r2SCAN meta-GGA gives Pbca HfO2 with 6.25% Al cation-site substitution, 1.56% compensating O-site vacancies and 1.56% uncompensated O-site vacancies (unstressed, disorder represented by a single Hf30Al2O62 quasirandom cell) (remark: not checked against measurements) a calculated Eg (counting any defect levels) of 1.8 eV.

HSE06 on r2SCAN+rVV10 geometries gives polar orthorhombic (Pca21) Hf0.5Zr0.5O2 with Mn on 3.12% of the cation sites and compensating vacancies on 1.56% of the O sites (stress-free, one quasi-random Zr16Hf15MnO63 cell, uniform polarization reversal through the tetragonal structure) a calculated Eg (at the transition state) of 4.0 eV.

HSE06 on r2SCAN+rVV10 geometries gives tetragonal (P42/nmc) ZrO2 with Mg on 6.25% of the cation sites and compensating vacancies on 3.12% of the O sites (clamped to the polar phase's (111) plane at 0% biaxial strain, in its own lowest orientation, one quasi-random Zr30Mg2O62 cell) (remark: not checked against measurements) a calculated Eg (counting any defect levels) of 5.6 eV.

HSE06 on r2SCAN+rVV10 geometries predicts that (Mg, Ti)-codoped w-GaN with Mg on 12.5% and Ti on 12.5% of cation sites (unstressed, disorder represented by a single Ga36Mg6Ti6N48 quasirandom cell) (remark: this method missed its lab check) has a calculated Eg (counting any defect levels) of 2.7 eV.

HSE06 hybrid DFT gives Sn-doped polar orthorhombic Hf0.5Zr0.5O2 (Pca2₁) with Sn on 18.8% of cation sites (unstressed, disorder represented by a single Hf13Zr13Sn6O64 quasirandom cell) (remark: not checked against measurements) a calculated Eg (counting any defect levels) of 5.4 eV.

DD-PBE0 on r2SCAN+rVV10 geometries predicts that perovskite SrHfO3 with 2 Y substituting for Sr and 1 Sr vacancy per 8 formula units (unstressed, most stable arrangement identified, Pm space group) (remark: not checked against measurements) has a calculated Eg of 6.5 eV.

r2SCAN meta-GGA predicts that (Be, Si)-codoped w-GaN with Be on 12.5% and Si on 12.5% of cation sites (unstressed, disorder represented by a single Ga36Be6Si6N48 quasirandom cell) (remark: the same calculation in HSE06 missed its lab check) has a calculated Eg (counting any defect levels) of 2.4 eV.

HSE06 on r2SCAN+rVV10 geometries gives zinc-blende-type GaN alloyed with Ca and Zr at cation fractions of 4.17% and 4.17%, respectively (unstressed, disorder represented by a single Ga44Ca2Zr2N48 quasirandom cell) (remark: this method missed its lab check) a calculated Eg (counting any defect levels) of 2.5 eV.